Formula; Symmetry; System; Theory; Remark; Result
amorphous In-Ga oxide (In:Ga = 1:5); -; O atom (bonded to 3 Ga at 1.88 to 1.95 Å), defect-free, quenched sample 4; LAK on r²SCAN geometries; "such values missed their lab check; a learned potential made the glass"; ¹⁷O quadrupole coupling constant (C_Q) 2.86 MHz
MgF2 surface with (110) orientation; -; reaction Mg(acnac)2* → Mg vacancy + Mg(acnac)2(g) (acnac = 4-iminopent-2-en-2-olate) at a top Mg atom (originally bonded to 5 F), A = 1.58 nm² per surface cell; RPBE//r²SCAN+rVV10; "not checked against measurements; a state may be metastable"; E_des of the etch product 0.51 eV
wet-etch cleavage of the Si-O bond of Si(CF3)(OH)2-OSiH3 by HF2⁻ in water (cluster stand-in for a low-k film or silane monolayer); -; 3 additional explicit water molecules, 1 M etchant, associative mechanism; B3LYP-D4/C-PCM; this method missed its lab check; Gibbs free energy increase at 25 °C between the two points that define the ωB97M-V barrier 29.2 kJ/mol
pristine AlN (10-10) facet; -; "C atom (in C5H2F5O2; bonded to H and 2 C, and to N of the surface) of reacted hexafluoroacetylacetone (enol) (split into C5H2F5O2 (on Al and N) and F (on Al)), adsorbate coverage of 1.08 per nm²"; HSE06 ΔSCF on r²SCAN+rVV10 geometries; "its lab check passed, but had no case like this; other products may be lower"; C 1s binding energy (referenced to the vacuum level of the adsorbate-free surface, calibrated to one measured line) 291.70 eV
ZrSiO4; I41/amd; Ce on Si's site; hybrid DFT (HSE06); "a charge may not be stable; not checked against measurements"; "ZPL (h⁺ capture at q = -1) 4.57 eV; d_FC (hole capture, initial charge state -1) 1.16 eV; average phonon energy for hole capture in charge state -1 79 meV; Huang–Rhys factor S (lower bound, hole capture, q = -1) 14.7; crossing-point barrier for nonradiative multiphonon hole capture by the center in charge state -1 2.51 eV; photoluminescence peak energy for radiative recombination of a valence-band hole with the defect in charge state -1 3.41 eV"
polar orthorhombic (Pca21) ZrO2 with Ba on 6.25% of the cation sites and W on 6.25% of the cation sites; -; stress-free, one quasi-random Zr28Ba2W2O64 cell, uniform polarization reversal with the polar and spacer layers swapping roles; DFT (r2SCAN); "the same calculation in r2SCAN+rVV10 missed its lab check; real films switch at far lower fields"; "intrinsic switching field from the maximum slope of the energy path, forward 6.9 MV/cm; theoretical intrinsic coercivity from the steepest slope of the polarization-reversal path, backward 7.2 MV/cm"
the reaction AlH(Cp)* → AlH* + (Cp)* on Al/Cu-terminated θ-CuAl2(101); -; -; harmonic transition-state theory on rev-vdW-DF2; "this method missed its lab check on barriers; DFT didn't follow the whole path"; "log10 k_fwd (s⁻¹) at 200 °C 5.5; log10 k_fwd (s⁻¹) at 300 °C 6.6; log10 k_fwd (s⁻¹) at 400 °C 7.4; common logarithm of the rate constant of the back reaction in s⁻¹ per site, at 300 °C and unit coverages 8.3"
silicon nitride wet-etch step in which H2O cleaves the Si-N bond of the model cluster SiF3-N(SiH3)2 in aqueous solution; -; 2 additional explicit water molecules, pure water, associative mechanism; r²SCAN-D4/SMD//B3LYP-D4; "this method missed its lab check; ωB97M-V's Si-N barriers are far below those from measured etch rates"; "free energy of activation ΔG_act (25 °C, max. rise from reactants or any prior minimum) 36.7 kJ/mol; log₁₀(k_TST/s⁻¹) per bond (pure H₂O, 25 °C) 6.4"
initially adsorbate-free p(2×2) asymmetric-dimer Si(100) slab with Cl added at an areal density of 10.2 nm⁻²; -; one impact of a neutral 25 eV Xe atom, normal-incidence trajectory, lateral offset 1.55 Å from Cl (0.7 Å below top) and 1.81 Å from Cl (1.9 Å below top), T = 0 K; r²SCAN molecular dynamics; one trajectory, not a mean; "final kinetic energy of the remaining atoms after 661 fs 4.04 eV; net potential energy gained by the end of the 661 fs simulation 7.94 eV; energy lost to the surrounding solid (modeled as damping) by the end of the simulation at 661 fs 9.04 eV"
La2Si2O7 glass; -; one H2 molecule, at one cell's bottleneck, in a ring of 2 La, 3 Si and 5 O atoms, centred 1.76 Å from the nearest atom of the undisturbed glass, closest contact H to O 1.96 Å; rev-vdW-DF2 on r²SCAN+rVV10 geometries; "not checked against measurements; a learned potential made the glass; a structure isn't fully relaxed; the top is approximate, as no saddle converged"; "energy barrier for permeation from the gas phase to the highest saddle point on the most favourable path through the glass 1.06 eV; diffusion barrier (highest point on the lowest-barrier path through the glass, relative to the lowest-energy site) 0.91 eV"
Pd3Si-terminated Fe2P-type Pd2Si(0001) / 7.4 O atoms per nm² / Pd3Si2-terminated Fe2P-type Pd2Si(0001) junction; -; stacking from bottom to top, close-packed rows parallel, leads aligned; DFT-PBEsol; "the same calculation in r2SCAN missed its lab check; an idealized interface; the parted faces rebuild; a lower structure may exist"; minimum work of separation 2.10 J m⁻²
H abstraction from NH3* forming NH2* and H* on Mo(321) functionalized with 1.8 acac per nm²; -; 1.67 nm² cell, acac: acetylacetonate; harmonic transition-state theory on rev-vdW-DF2; "this method missed its lab check on clean surfaces' barriers; the layer has a lower arrangement that the search missed"; "log10 k_fwd (s⁻¹) at 200 °C 6.6; log10 k_fwd (s⁻¹) at 300 °C 7.6; log10 k_fwd (s⁻¹) at 400 °C 8.3; common logarithm of the rate constant of the back reaction in s⁻¹ per site, at 300 °C and unit coverages -5.1"
a-Si3N4 slab carrying 4.3 F and 4.3 NH per nm² of surface; -; etch step (*N)2(*NH)SiF + HF(g) + HF(g) → (*N)(*NH)SiF2 + *NH + HF(g) (HF breaking the Si-N back bond (to *N), with a second HF as the proton's relay), reacting Si: initial d(Si-F) = 1.59 Å, d(Si-N) = 1.69, 1.80, 1.84 Å, 1.80 Å bond broken, 1.16 nm² supercell; RPBE//r²SCAN+rVV10; "not checked against measurements; a better way to the gas may need less; a ligand bridges two atoms, which the equation doesn't show; its edge-sharing tetrahedra may be unusually reactive; one patch of a glass that a learned potential made; one site of one small amorphous model; the surface is metastable, as it has a lower form"; desorption energy E_des of the volatile product 0.24 eV
As on Si's site near the interface of SiO2 on Si3N4; -; 1.1 Å into the amorphous SiO2 from interface 2, at a site bonded to 1 N + 3 O; hybrid DFT (HSE06); one site in one model; "total spin moment in charge state 0 1 μB; nearest-neighbour distance of the As atom (As–O), q = 0 1.739 Å; IAO-based partial atomic charge on As at total charge 0 1.57 e; largest Hirshfeld-projected spin on any one atom, an As atom, charge state 0 0.43 μB"
amorphous mixed oxide of indium, gallium and zinc in the atomic proportions 1:2:1; -; "O atom (bonded to 2 Ga and 1 Zn; 3.39 Å from the defect) at an O vacancy (charge +2; the missing O was bonded to 2 Ga and 1 Zn; nearest metals Ga at 2.5 Å, Zn at 2.7 Å, Ga at 2.7 Å, Ga at 2.9 Å and Ga at 3.1 Å)"; HSE06 on r²SCAN geometries; "such values missed their lab check; a learned potential made the glass"; ¹⁷O quadrupole coupling constant (C_Q) 5.79 MHz
clean (0001) surface of cobalt; -; "surface Co atom (bonded to 9 Co, and to C and O of the adsorbate; level with the adsorbate-free surface's top heavy atom; one of 2 alike) beside intact adsorbed CoCp(CO)2, adsorbate coverage of 1.19 per nm²"; PBEsol ΔSCF on r²SCAN+rVV10 geometries; "its lab check passed, but had no case like this; about the mean of a spin-split line"; Co 2p3/2 core-level shift with respect to the substrate line -0.09 eV
α-SiO2 (cristobalite) (101) functionalized with 4.9 NH2 groups per nm²; -; etch step (*O)3Si(OH) + H2O(g) + H2O(g) → (*O)2Si(OH)2 + *OH + H2O(g) (H2O breaking the Si-O back bond, with a second H2O as the proton's relay), 1.63 nm² slab model; HSE06-D3(BJ)//r²SCAN+rVV10; "r2SCAN+rVV10 missed its lab check on barriers; a lower path may exist; the surface is metastable, as it has a lower form"; "E_a (from the adsorbed state) 1.81 eV; transition-state energy relative to the separated reactants 0.65 eV; E_a,rev (from adsorbed products) 0.44 eV"
Si vacancy near the interface of nitridated SiO2 with the polar faces of 4H-SiC; -; 3.2 Å into the 4H-SiC from interface 1, the Si face, (0001), of 4H-SiC against nitrided SiO2, at a site bonded to 4 C; hybrid DFT (HSE06); "one site in one model; one charge is only metastable; this method missed its lab check"; "ε_vert(-3 → -4) − E_VBM of 4H-SiC 3.63 eV; structural relaxation energy after vertical charging, q = -3 to q = -4 0.39 eV; ε_vert(-4 → -3) − E_VBM of 4H-SiC 2.89 eV; structural relaxation energy after vertical charging, q = -4 to q = -3 0.35 eV; mass-weighted atomic displacement on charge capture or emission, ΔQ (-3/-4) 0.9 amu^½ Å"
polar Pca2₁ phase of HfO2 with 6.25 cat.% Si and 6.25 cat.% Sn; -; 0 GPa, one Hf28Si2Sn2O64 quasirandom supercell, lowest of the unconstrained ferroelectric switching paths found, 32 formula units; r²SCAN+rVV10; "the polar phase is strongly distorted; the saddle is unconfirmed"; "saddle-point volume per cation site 34.38 Å³; computed band gap E_g (at the transition state) 4.87 eV"
zircon-type hafnium orthosilicate; -; N–Si complex (N_O–Si_Hf), in the q = -1 charge state; DFT (r2SCAN); such values missed their lab check, which had only other elements; initial-state Hf 4f core-level shift ΔE_B with respect to the perfect crystal for the atom at 2.5 Å from the defect centre -0.54 eV
the fourth intermediate in the aqueous oxidation of the Ge-Si bond of Ge(SiH3)2(OH)-SiH3 (a cluster model of SiGe) by H2O2 with F⁻; -; "3 further explicit waters, etchant at 1 mol/L, its parts already together, multistep oxidation; at this point: with the bond broken and nothing in its place"; ωB97M-V/SMD//B3LYP-D4; -; "intrinsic atomic orbital (IAO) charge on the Ge center -0.09 e; IAO partial charge of the leaving silicon atom 1.00 e"
the reaction NH* → H* + N* on Al/Cu-terminated η2-CuAl(001) (axes b < c < a); -; -; optB88-vdW//rev-vdW-DF2; not checked against measurements; ΔE_rxn (species adsorbed separately) 0.48 eV
purple gold; Fm-3m; substitutional La on the Al site, Δμ_i ≤ 0 and vacancy E_f ≥ 0 as the only bounds on the rich limits, no limits from other compounds; PBEsol on r²SCAN geometries; not checked against measurements; "solution energy of La under Au-rich conditions, relative to bulk La 1.10 eV; solution energy of La under Al-rich conditions, relative to bulk La 1.78 eV"
indium zinc oxide (amorphous, 1 In per 1 Zn); -; "Zn atom (bonded to 4 O; to 5 O without the defect; 2.58 Å from the defect) at an O vacancy holding two H (charge +2; as one H on metal and a hydroxyl; the missing O was bonded to 2 In and 2 Zn; nearest metals Zn at 1.9 Å, In at 2.1 Å, Zn at 2.6 Å, In at 3.0 Å and In at 3.6 Å)"; DFT (r2SCAN); "not checked against measurements; a learned potential made the glass; without the cell's charged background, about 0.2 eV higher per unit of positive charge; with the core hole its sign may differ"; "initial-state Zn 1s core-level binding energy shift relative to the Zn average in the defect-free film 0.23 eV; initial-state Zn 1s core-level binding energy shift relative to the same atom in the defect-free structure 0.07 eV"
Pt2Al3; P-3m1; freestanding 1.48-nm-thick (01-12)-oriented thin film, thickness of 21 atomic planes; PBEsol on rescaled r²SCAN geometries; this method missed its lab check on elements' work functions; work function 4.74 eV
As vacancy near the interface of pseudomorphic Al0.25Ga0.75As on GaAs(001); -; GaAs side of interface 1, depth 3.5 Å, 4 Ga first neighbours; hybrid DFT (HSE06); "one site in one model; shallow levels aren't counted; the defect moves or rebonds away from this site"; "equilibrium trap charge state with the Fermi level at E_v of GaAs 1 e; charge state with the lowest formation energy for E_F at the CBM of GaAs -3 e"
gallium(III) arsenide; -; Ga–H complex (Ga_As–H_i), lowest-energy configuration for each charge state; hybrid DFT (HSE06); -; "relaxation volume for q = -1, E_F at the VBM 11.8 Å³; trace of the relaxation volume tensor for q = -1, E_F at the CBM -7.1 Å³; lower bound over defect orientations of the formation energy change per unit tensile biaxial strain in the (001) plane, charge -1, Fermi level at VBM -66 meV/%; largest (most positive) strain derivative of the formation energy among defect orientations, (001) biaxial tension, charge state -1, Fermi level at the valence band maximum -59 meV/%; strain sensitivity of the defect formation energy under [110] uniaxial tensile stress, signed minimum over orientations (q = -1, Fermi level at VBM) -35 meV/%; upper limit over orientations of the formation energy vs. tensile strain slope, uniaxial stress along [110], charge -1, Fermi energy at the valence band edge -25 meV/%"
sapphire (aluminium oxide); -; F–F complex (F_O–F_O), charge +1, spin 1/2, about C2 symmetry, nucleus: Al with 4 O at 1.80 to 1.99 Å, with the most spin, mean of 2 alike; hybrid DFT (HSE06); "this charge is never the stable one; the isotropic part lacks core polarization"; "²⁷Al isotropic hyperfine coupling constant 610 MHz; ²⁷Al anisotropic hyperfine constant b (A∥ = a + 2b) 24.4 MHz"
antiferroelectric lead zirconium oxide; -; substitutional Sr on the Zr site; DD-RSH-CAM; -; "E(0/2−) - E_VBM 1.07 eV; E_CBM - E(0/2−) 3.35 eV"
vanadium aluminium carbide; P63/mmc; N bound to the Al vacancy, N with 2 Al and 2 V neighbors; DFT (r2SCAN); -; "lowest of the three local vibrational mode energies of N (host atoms fixed) 52 meV; N vibrational energy ħω (middle of three modes, frozen host lattice) 54 meV; highest of the three localised-mode energies of nitrogen (frozen host) 74 meV"
Se-doped BAs (F-43m, 5.7×10²⁰ cm⁻³, 1.56% of As sites substituted); -; periodic dopants in charge state q = 0, undoped lattice parameters from r2SCAN, w/o SOC; DFT (r2SCAN); not checked against measurements; "band velocity at E_F normalised to the undoped value after correction for band folding by the dopant array 0.96; retained spectral weight (unfolded band, Fermi surface) 80 %; Se character of the band at the Fermi surface 5.6 %; projected weight of the undoped band on the atom to be replaced, at the Fermi surface 0.9 %"
H-terminated Ge(111) (one H per surface Ge atom); -; "band of the antisymmetric deformation of CH3 bonded to N (mixed with the umbrella of CH3 bonded to N; 12 modes per cell) at the reacting site after the step Ge-H* + Hf(NMe2)4 → Ge-Hf(NMe2)3* + HNMe2, A_cell = 1.2 nm²"; DFT-PBEsol; the product may have lower forms; harmonic vibrational frequency (intensity-weighted average) 1412 1/cm